Simulation summary

compound, case, method, remark, result
amorphous SiO2 with 4.1 Si-CH3 per nm², "O atom (in OH; bonded to H, and to C of the surface; accepting an H bond from O, donating an H bond to O) of reacted H2O2 (split into OH (on Si) and CH4O (with CH3 from the slab, with no bond to the surface)), coverage 0.69 per nm²", r2SCAN on r2SCAN+rVV10 geometries, "one small patch, and a learned potential made the glass; other products may be lower", "Bader charge of O (ground state) -1.20 e; Bader charge of O (with the core hole, counting its charge) -0.80 e; adsorbate's gain of Bader electrons with the core hole (which overstates the charge transfer) 0.32"
monoclinic HfO2, "B-on-Hf substitution, q = -1", r²SCAN, -, Bader charge of O (mean over 3 atoms 1.6 Å from the defect's centre) -1.48 e; Bader charge of O (one atom 2.7 Å from the defect's centre) -1.30 e; Bader charge of O (mean over 3 atoms 2.8 Å from the defect's centre) -1.28 e; Bader charge of Hf (one atom 3.0 Å from the defect's centre) 2.61 e; Bader charge of O (one atom 3.2 Å from the defect's centre) -1.36 e; Bader charge of Hf (mean over 2 atoms 3.3 Å from the defect's centre) 2.66 e